Simulation summary

| Compound | Symmetry | Theory | Alloy formation enthalpy from the I-42d parent compounds Ga<sub>2</sub>SnTe and Ga<sub>2</sub>SnS [meV/atom] |
|---|---|---|---|
| Sn<sub>2</sub>Ga<sub>4</sub>TeS | I-4 | r²SCAN+SOC | 12.56 |